First-principles data

## (101) surface of α-cristobalite SiO2 with 4.9 Q³ silanols/nm², band of the Si-O stretch of OH bonded to Si (mixed with the motion of the slab's own bonds; the higher in wavenumber of 2 such; 2 modes per cell) at the reacting site before the step O-HfCl3* + HCOOH → O-HfCl2(O2CH)* + HCl (earlier: HfCl4 binds at O-H and loses Cl as HCl), computational cell 1.6 nm² in area
r2SCAN+rVV10 results
bond length averaged over the stretching bonds: 1.615 Å
Cartesian force constant of the bonded pair projected onto the bond axis: 28.7 eV/Å²
relative contribution of the named vibration to the band: 70 %